trigonal GaB2N2P [P3m1] by hybrid DFT (HSE06) (remark: doubtful: it includes the strain energy of another functional's geometry) => formation energy from the elements -0.36 eV/atom
trigonal In4Al2NAs5 [P3m1] by DFT (PBEsol) => formation energy from the elements -0.18 eV/atom